Calculated properties

RbIn$_{2}$TlSe$_{4}$ in P-6m2, #187 by r2SCAN meta-GGA → m$_{h}$* (harmonic average over directions) 0.788 m₀
delafossite AgInO$_{2}$, (11-20) in-plane biaxial strain of -1% by DFT-LDA (remark: doubtful: the gap is so narrow that the bands may be inverted) → m$_{h}$* (harmonic average over directions) 0.926 m₀
dimorphite (As4S3) in Pnma by SCAN → m$_{h}$* (harmonic average over directions) 1.815 m₀
15R-SiC, +1.6% strain along the [1-100] axis, no transverse cell relaxation by r2SCAN meta-GGA → m$_{h}$* (harmonic average over directions) 0.563 m₀, energy relative to the unstrained structure 4.188 meV atom⁻¹, uniaxial stress (+ tensile, − compressive) 8.145 GPa [experiment: unstrained SiC (6H, P63mc): hole mass 1 m_e (single overall value)]
ZnCoAl$_{4}$O$_{8}$ in F-43m, #216 by DFT (PBEsol) → m$_{h}$* (harmonic average over directions) 4.087 m₀, VRH shear modulus G 98.41 GPa, E$_{Hill}$ 254.3 GPa, stiffness matrix element C11 287.9 GPa, stiffness matrix element C12 161.5 GPa, stiffness matrix element C44 132.5 GPa
Pb$_{2}$SBr$_{2}$ in R-3m, #166 by BEEF-vdW → m$_{h}$* (harmonic average over directions) 0.770 m₀, VRH shear modulus G 8.13 GPa, E$_{Hill}$ 21.10 GPa, stiffness matrix element C11 41.52 GPa, stiffness matrix element C12 13.27 GPa
SrLu2HfO6 in R-3, +1% biaxial strain in the (0001) plane by DFT (PBEsol) (remark: doubtful) → m$_{h}$* (harmonic average over directions) 3.227 m₀
Rb$_{2}$GeClBr$_{5}$ in I4mm, #107, (001) in-plane biaxial strain of +1.6% by r2SCAN meta-GGA (remark: doubtful) → m$_{h}$* (harmonic average over directions) 1.217 m₀